tetragonal CdSrRb$_{2}$As$_{2}$ in P-4m2, No. 115, indium dopant on a cadmium site ($\mathrm{In_{Cd}}$), 1 of 4 replaced | HSE | theoretical largest eigenvalue gap in the neighborhood of the Fermi level 0.837 eV | theoretical energy gap between occupied and unoccupied states 0.000 eV
In5Cl3I2 in C2/m, (010) surface, 4.8 Å film | GGA-PBEsol | theoretical E$_{gap}$ 2.4 eV
tetragonal MnHf$_{5}$Sb$_{2}$ in I4/mcm, No. 140 | GGA-PBEsol | theoretical E$_{gap}$ 0.0 eV
(010) orthorhombic Ru$_{6}$TiSi$_{5}$ surface in Cmmm, No. 65, d$_{slab}$ = 12.4 Å | GGA-PBEsol | E$_{vac}$ − E$_{F}$ 5.0 eV
Sr2LuBiO6 in P21/c, (010) surface, 8.9 Å film | HSE12s+SOC | conduction band minimum below the vacuum level 4.1 eV
trigonal V$_{2}$Ta$_{4}$C$_{3}$ in P3m1, No. 156, neutral vanadium interstitial, 36-atom simulation cell, with respect to the elemental phases | HSE (remark: doubtful: it includes the strain energy of another functional's geometry) | defect formation enthalpy ΔH$_{f}$ 4.6 eV
HfRh3B in Pm-3m, neutral B vacancy, 35-atom cell | sX-LDA (remark: doubtful: the moment doesn't fit the electron count, so bands are partly filled on this k-mesh) | theoretical energy gap between occupied and unoccupied states 0.000 eV | total magnetic moment per cell 3.238 μ_B | highest spin moment of any atom 0.388 μ_B
(001) orthorhombic Ir$_{2}$Cr surface in Cmcm, No. 63, d$_{slab}$ = 8.5 Å | r²SCAN | γ$_{surf}$ 2.8 J m⁻²
BaCuBi in I41md, (110) surface, 6.6 Å film | GGA-PBEsol | theoretical direct gap E$_{g}$,dir 0.595 eV
TaMo2N3 in P-31m | GGA-PBEsol | cell volume per atom 10 Å^3/atom
Pd$_{2}$AsTe, (11-20) slab, thickness of about 8 Å, with substitution of the outermost Te by Se | HSE | theoretical E$_{gap}$ 0.0 eV
(110) cubic GaCu$_{2}$Zr surface in Fm-3m, No. 225, d$_{slab}$ = 4.3 Å | GGA-PBEsol | E$_{vac}$ − E$_{F}$ 4.3 eV
monoclinic InScY$_{6}$N$_{8}$ in P2/m, No. 10, oxygen dopant on a nitrogen site ($\mathrm{O_{N}}$) (site 3 of 4), 1 of 16 replaced | r²SCAN | substitution energy E$_{sub}$ -3.0 eV
CrIr3 in P63/mmc, (0001) surface, 8.5 Å film | MACE-MPA-0 (machine-learned potential) | γ$_{surf}$ 2.4 J m⁻²
(001) orthorhombic BiIn$_{2}$Te surface in Cmcm, No. 63, d$_{slab}$ = 12.3 Å | WC (remark: doubtful: it includes the strain energy of another functional's geometry) | γ$_{surf}$ 0.3 J m⁻²
tetragonal Co$_{2}$Ru$_{4}$NbTa in P4/mmm, No. 123, neutral niobium on the tantalum site ($\mathrm{Nb_{Ta}}$), 32 atoms/cell | HSE | N(E) within ~0.4 eV of E$_{F}$ 0.723 states/eV per atom
Cs3KS2 in P-4m2, neutral Cs vacancy (site 1 of 3), 24-atom cell | GGA-PBEsol | total magnetic moment per cell 0.927 μ_B | highest spin moment of any atom 0.119 μ_B
PtPd4Cu4 in I4/mmm, (001) surface, 7.4 Å film | r2SCAN+rVV10 (remark: doubtful) | N(E) within ~0.2 eV of E$_{F}$ 0.741 states/eV per atom
full-Heusler AlCo$_{2}$Mn | HSE | N(E) within ~0.4 eV of E$_{F}$ 0.648 states/eV per atom | spin polarization P close to the Fermi level -48.94 % | highest spin moment of any atom 3.459 μ_B
WMoTe4, Cr substituting for W in a sheet, 1 in 6 | GGA-PBEsol | substitution energy E$_{sub}$ 0.1 eV
(11-20) trigonal PdCo$_{2}$La$_{6}$ surface in P-31m, No. 162, d$_{slab}$ = 7.0 Å | r2SCAN+rVV10 | γ$_{surf}$ 0.9 J m⁻²
V6IrRh3 in Amm2 | r²SCAN | mean bond length at the Ir site for 4-fold coordination 2.519 angstrom
A15 AuNb$_{3}$, calcium dopant on a gold site ($\mathrm{Ca_{Au}}$), 1 of 8 replaced | BEEF-vdW | N(E) within ~0.4 eV of E$_{F}$ 1.174 states/eV per atom
monoclinic ordered Sn$_{0.5}$Si$_{2.5}$N$_{4}$ in Pm, No. 6 | MS2 | electron effective mass m* 0.52 m₀
Pd6Cu5Ge, (010) film, about 13 Å thick (on the ordered crystal's own axes) | GGA-PBEsol | E$_{vac}$ − E$_{F}$ 4.9 eV
(10-10) rhombohedral VMgN$_{2}$ surface in R-3m, No. 166, d$_{slab}$ = 5.8 Å | r²SCAN | magnetization M 0.2 μB per atom
MgCd3S3Se in P3m1, (11-20) surface, 6.2 Å film | GGA-PBEsol | γ$_{surf}$ 0.4 J m⁻²
(11-20) trigonal NiFe$_{2}$Mn surface in P3m1, No. 156, d$_{slab}$ = 7.3 Å | vdW-DF-cx | magnetization M 2.4 μB per atom
KNaGdTaO5 in P4/nmm, (100) surface, 11.3 Å film | r²SCAN | ionization potential (IP) 4.1 eV
Pt5PdAg2 in C2/m, neutral Pd-on-Ag antisite, 32-atom cell | r²SCAN | average nearest-neighbor outward relaxation at the defect site -0.015 angstrom | max. displacement of host atoms 0.032 angstrom
massicot (PbO), palladium dopant on a lead site ($\mathrm{Pd_{Pb}}$), 1 of 16 replaced | rVV10 | lattice parameter along the a axis 5.877 angstrom | lattice parameter b 5.728 angstrom | c-axis lattice parameter 4.777 angstrom | mean dopant-site bond length (CN = 4) 2.090 angstrom | volumetric strain based on volume per atom 0.643 %
rhombohedral Mo$_{4}$V$_{3}$ in R-3, No. 148, tungsten dopant on a molybdenum site ($\mathrm{W_{Mo}}$) (next to 2 Mo and 6 V), 1 of 16 replaced | HSE | N(E) within ~0.4 eV of E$_{F}$ 0.582 states/eV per atom